Simulation summary

Calculations on TaCl5 adsorbed on Si-terminated TaSi2(10-12) precovered with 13.8 H per nm² (1.53 nm² cell) with RPBE//rev-vdW-DF2 (remark: the same calculation in rev-vdW-DF2 missed its lab check on clean surfaces; the clean surface was searched harder than the layer; it binds differently on the clean surface) yield an adsorption energy relative to that on the clean surface (positive = destabilized) of 0.21 eV.